DFT results

an isolated pair of neutral Ar and Ba atoms, lowest electronic state found, classical scattering by the repulsive part of the potential, by centre-of-mass energy / scalar-relativistic Hartree-Fock (remark: not checked against measurements) / cross section for momentum transfer at an energy of 100 eV 5.36 Å² / cross section for momentum transfer at an energy of 300 eV 3.06 Å² / cross section for momentum transfer at an energy of 1000 eV 1.46 Å² / cross section for momentum transfer at an energy of 3000 eV 0.706 Å²
gas-phase reaction HfCpCl3 + HOSiH2OSiH2OH → Hf(OSiH2OSiH2OH)CpCl2 + HCl, second reactant: a molecular model of a pair of neighbouring silanols; surface modeled: silica / PW6B95-D3(BJ)//ωB97X-D3(BJ) (remark: not checked against measurements; the saddle lies below the separated products; a proton relay through the neighboring OH wasn't searched, and can be far lower; another of the model's groups binds in the highest saddle, which may lie too low) / enthalpy barrier at 298 K with respect to the free reactants on the singlet potential energy surface -43.6 kJ/mol
Ir_ad on fcc Ir(311), bulk-truncated surface / DFT (r2SCAN) (remark: not checked against measurements; uses lower magnetic states in which it wasn't relaxed) / E_form vs. bulk 0.53 eV
SiCl3CH3* → CH3* + SiCl3* on the Si-terminated ZrSi2(021) surface (c < a < b) / harmonic transition-state theory on RPBE//rev-vdW-DF2 (remark: the reactant is unbound in this method, so this means little) / log10 of the forward rate constant in s⁻¹ at 200 °C -10.8 / log10 of the forward rate constant in s⁻¹ at 300 °C -6.8 / log10 of the forward rate constant in s⁻¹ at 400 °C -4.0